DFT (PBEsol) gives Ca₂TiSnO₆ (Fm-3m) a mean electronic dielectric constant ε_∞ of 4.944, a mean long-wavelength refractive index of 2.224 and a birefringence (n_e − n_o) of 0.000.

DFT (r2SCAN) gives Al₂SnSe (I-42d) (lattice fixed to that of Al₂SnTe) (remark: doubtful) a mean electronic dielectric constant ε_∞ of 12.07 and a mean long-wavelength refractive index of 3.474.